First-principles data

Compound	Case	Method	Remark	Share of the conduction band edge on Tc [%]	Spin splitting of the conduction band edge (minority minus majority) [eV]
2H-WS<sub>2</sub>:Tc (P63/mmc, [Tc] = 7.7×10²⁰ cm⁻³, 4.17% of W sites)	bulk layered crystal, periodic array of neutral dopants, at the undoped r2SCAN+rVV10 lattice, site symmetry mm2, no spin-orbit coupling	TASK on r²SCAN+rVV10 geometries	not checked against measurements; another form is close in energy, and other methods may prefer it	3.0	0.012